Crystal & Space group & Theory & Remark & Alloy formation enthalpy from the Pmm2 parent compounds GaAl$_7$As$_8$ and GaAl$_7$Sb$_8$ [meV per atom] \\
\hline
ordered Ga$_{0.125}$Al$_{0.875}$Sb$_{0.25}$As$_{0.75}$ & No. 25 & r2SCAN50 & doubtful: it includes the strain energy of another functional's geometry & 44.07 \\